First-principles data

| formula | symmetry | method | bulk modulus B_0 [GPa] | expt. |
|---|---|---|---|---|
| InGa2P3 | P63mc | GFN1-xTB (tight binding) | 72 | - |
| ordered Mg₀.₇₅Zn₀.₂₅Se₀.₂₅Te₀.₇₅ | R3m, #160 | PET-MAD-S 1.6 (machine-learned potential) | 40 | - |
| ordered In₀.₂₅Sc₀.₅Al₀.₂₅N | P3m1, #156 | PBE | 144 | - |
| FeSTeTi₆ | P-6, #174 | PET-OMat-S (machine-learned potential) | 128 | - |
| GeSi₅ | I-4m2, #119 | PBEsol | 90 | - |
| Si₅Sn | Imm2, #44 | PET-OMat-S (machine-learned potential) | 75 | - |
| Ca₄O₅Zn | I4/m, #87 | rigid-ion Morse (force field) | 125 | - |
| Li2Ca4HgCd | R-3m | PET-MAD-S 1.6 (machine-learned potential) | 26 | - |
| yttrium orthoaluminate | R32, #155 | MACE-MPA-0 (machine-learned potential) | 174 | YAlO3 (GdFeO3-type perovskite, Pnma): bulk modulus = 192 GPa (isothermal, from high-pressure compression) |
| C₂VZr | P4/mmm, #123 | MACE-MPA-0 (machine-learned potential) | 244 | - |
| gallium phosphide | Pa-3, #205 | PBEsol | 81 | GaP (F-43m): bulk modulus = 88 GPa (293 K) |
| Pb3SnS2Te2 | P4/mmm | PET-OMat-S (machine-learned potential) | 47 | - |